Within HSE06, a Taᵢ center in 4H-SiC (net spin moment: 1 μB for charge +2, 0 μB for charge +1) (remark: from an extrapolated curve; such barriers missed their lab check, and real ones can be far lower) is found to have a ΔEb for hole capture, q = +1 (classical, from potential energy curves along the configuration coordinate) of 1.63 eV. A Mn_{Ga} center in wurtzite GaN (net spin moment: 3 μB for charge +1, 4 μB for charge 0) was studied in DD-r²SCAN (remark: from an extrapolated curve; such barriers missed their lab check, and real ones can be far lower), where its classical activation energy for electron capture at charge +1, from the CC diagram equals 1.32 eV and its ΔEb for hole capture, q = 0 (classical, from potential energy curves along the configuration coordinate) equals 0.12 eV. An As_{Si} center in β-Si₃N₄ (net spin moment: 1 μB for charge -2, 0 μB for charge -3) was studied in HISS (remark: it has rearranged away from the named sites; one charge is never the lowest (negative U); such barriers missed their lab check, and real ones can be far lower), where its classical activation energy for electron capture at charge -2, from the CC diagram equals 0.00 eV and its ΔEb for e⁻ capture (Marcus), initial charge state -2 equals 0.00 eV. Within HSE06, interstitial O in monoclinic HfO2 (P21/c) (net spin 1 μB at charge +1 and 0 μB at charge 0) (remark: one vibration describes it poorly; the host also self-traps holes; from an extrapolated curve; such barriers missed their lab check, and real ones can be far lower) is found to have a ΔEb for hole capture, q = 0 (classical, from potential energy curves along the configuration coordinate) of 0.05 eV and a Marcus barrier for hole capture in charge state 0 of 0.06 eV.